Calculated properties

PET-OMat-S (machine-learned potential) gives intermetallic Sc₄Ru₃In (#123) a bulk modulus K of 117 GPa. rVV10 predicts that Hf₃SSe₄Te (#156) (remark: without LO-TO splitting) has a highest-frequency Γ mode without LO–TO splitting of 281 cm-1.